First-principles data

Sc2O3 (R-3c) was studied in rigid-ion Morse (force field), where its energy relative to the Pbca phase equals -29.33 meV atom⁻¹.
Within r²SCAN, orthorhombic lanthanum tantalate (remark: doubtful: it includes the strain energy of another functional's geometry) is found to have an energy relative to the Pbca phase of -11.23 meV atom⁻¹.